1. AgCu3Ni2AlSn (Pmm2, No. 25), m/n superlattice, m = 2, n = 2: SevenNet-l3i5 (machine-learned potential) formation energy -0.11 eV/atom
2. WSSe, ultrathin sheet, bilayer, 180° twist, S above a hollow site: PW91 theoretical smallest direct gap 1.176 eV